According to DFT (PBE), the (001) facet of nickel tungsten oxide (NiWO$_{4}$) [P2/c, no. 13] (7.4 Å thick layer) has a net spin moment of 0.33 μB per atom.

At the DFT (PBEsol) level, a (11-20) film of scandium diboride (ScB$_{2}$) (with a thickness of about 8 Å) shows an a-axis lattice constant of 3.487 angstrom, a b lattice parameter of 5.419 angstrom, a mean nearest-neighbor separation of 1.960 angstrom and a height difference Δz between the highest and lowest atoms of 6.404 angstrom.